{"formula": "(001)-oriented Ca2Ge surface", "sg": "Pnma", "xc": "the study of adsorption in HSE06+D4 (starting from r²SCAN+rVV10's structures)", "ΔE_ads of S (HSE06-D4) [eV]": -2.45}
{"formula": "(10-10)-oriented Al3Cu2Sr surface", "sg": "P6/mmm", "xc": "the study of adsorption in HSE06+D4 (starting from r²SCAN's structures)", "ΔE_ads of S (HSE06-D4) [eV]": -2.44}
{"formula": "(103)-oriented Ga2Cu2Nd surface", "sg": "I4/mmm", "xc": "the study of adsorption in HSE06+D4 (starting from r²SCAN's structures)", "ΔE_ads of S (HSE06-D4) [eV]": -2.538}
{"formula": "(111)-oriented AgCu4Y surface", "sg": "F-43m", "xc": "the study of adsorption in HSE06+D4 (starting from r²SCAN's structures)", "ΔE_ads of S (HSE06-D4) [eV]": -3.17}
{"formula": "L12 PdCu3", "sg": "Pm-3m", "case": "(111) surface", "xc": "the study of adsorption in HSE06+D4 (starting from r²SCAN's structures)", "ΔE_ads of S (HSE06-D4) [eV]": -1.30}
{"formula": "Cu3As", "sg": "Pm-3m", "case": "(111) surface, slab: large", "xc": "the study of adsorption in HSE06+D4 (starting from r²SCAN's structures)", "ΔE_ads of S (HSE06-D4) [eV]": -0.982}
{"formula": "AgCuHgSnTe4", "sg": "I-4", "case": "(001) surface", "xc": "the study of adsorption in HSE06+D4 (starting from r²SCAN+rVV10's structures)", "ΔE_ads of S (HSE06-D4) [eV]": 0.36}
{"formula": "SmCu4Ag", "sg": "F-43m", "case": "(111) surface", "xc": "the study of adsorption in HSE06+D4 (starting from r²SCAN's structures)", "ΔE_ads of S (HSE06-D4) [eV]": -3.10}
{"formula": "Pd3Ge", "sg": "I4/mcm", "case": "(211) surface", "xc": "the study of adsorption in HSE06+D4 (starting from r²SCAN's structures)", "ΔE_ads of S (HSE06-D4) [eV]": -1.656}
{"formula": "(103)-oriented Ga5Cu3Nd2 surface", "sg": "P-4m2", "xc": "the study of adsorption in HSE06+D4 (starting from r²SCAN's structures)", "remark": "on one of two sides that nearly tie", "ΔE_ads of S (HSE06-D4) [eV]": -2.29}
{"formula": "(11-20)-oriented Tl3AsSe3 surface", "sg": "R3m", "xc": "the study of adsorption in HSE06+D4 (starting from r²SCAN+rVV10's structures)", "ΔE_ads of S (HSE06-D4) [eV]": -0.02}
{"formula": "CaCu2Ga2", "sg": "I4/mmm", "case": "(112) surface", "xc": "the study of adsorption in HSE06+D4 (starting from r²SCAN's structures)", "ΔE_ads of S (HSE06-D4) [eV]": -1.80}
{"formula": "(111)-oriented SnIn4S4 surface", "sg": "Pa-3", "xc": "the study of adsorption in HSE06+D4 (starting from r²SCAN's structures)", "ΔE_ads of S (HSE06-D4) [eV]": -0.57}
{"formula": "(101)-oriented CaBaGe surface", "sg": "Pnma", "xc": "the study of adsorption in HSE06+D4 (starting from r²SCAN+rVV10's structures)", "ΔE_ads of S (HSE06-D4) [eV]": -2.45}
{"formula": "Hf3NiGe3", "sg": "C2/m", "case": "(001) surface, slab: large", "xc": "the study of adsorption in HSE06+D4 (starting from r²SCAN's structures)", "ΔE_ads of S (HSE06-D4) [eV]": -2.45}
{"formula": "Ca3AlSb3", "sg": "Pnma", "case": "(100) surface", "xc": "the study of adsorption in HSE06+D4 (starting from r²SCAN+rVV10's structures)", "ΔE_ads of S (HSE06-D4) [eV]": -1.08}
{"formula": "(100)-oriented La2SrSe4 surface", "sg": "I-42d", "xc": "the study of adsorption in HSE06+D4 (starting from r²SCAN's structures)", "ΔE_ads of S (HSE06-D4) [eV]": -0.29}